## gas-phase dissociative electron attachment e⁻ + BMe2(CH2Ph) → BMe2⁻ + CH2Ph
ωB97M-V//ωB97X-D3(BJ) results
remark: not checked against measurements
Eth (thermochemical, 0 K): 3.92 eV

## electron-impact fragmentation of WHCl5 gas into the cation WCl5⁺ and the atomic anion H⁻
CCSD(T)//ωB97X-D3(BJ) results
remark: not checked against measurements
Eth (thermochemical, 0 K): 9.25 eV

## gas-phase dissociative ionization e⁻ + ZrF2(NMe2)2 → ZrF2(NMe2) + NMe2⁺ (rearranged) + 2 e⁻
ωB97M-V//ωB97X-D3(BJ) results
remark: not checked against measurements
Eth (thermochemical, 0 K): 9.50 eV

## gas-phase dissociative electron attachment e⁻ + Hf(NMe2)3(OAc) → Hf(NMe2)2(OAc) + NMe2⁻
r2SCAN-D4//ωB97X-D3(BJ) results
remark: not checked against measurements
Eth (thermochemical, 0 K): 3.53 eV

## gas-phase dissociative electron attachment e⁻ + SeCl(NEt2) → SeCl⁻ + NEt2
CCSD(T)//ωB97X-D3(BJ) results
remark: not checked against measurements
Eth (thermochemical, 0 K): -0.05 eV

## gas-phase dissociative electron attachment e⁻ + WCl4(OiPr)2 → WCl4(OiPr) + OiPr⁻
r2SCAN-D4//ωB97X-D3(BJ) results
remark: not checked against measurements
Eth (thermochemical, 0 K): 1.50 eV

## electron-induced heterolytic dissociation ZrCl4(NH3) → ZrCl4⁻ + NH3⁺ in the gas phase
CCSD(T)//ωB97X-D3(BJ) results
remark: not checked against measurements
Eth (thermochemical, 0 K): 9.51 eV

## gas-phase dissociative ionization e⁻ + S(NHMe)(NEtMe) → S(NEtMe)⁺ + NHMe + 2 e⁻
CCSD(T)//ωB97X-D3(BJ) results
remark: not checked against measurements
Eth (thermochemical, 0 K): 9.75 eV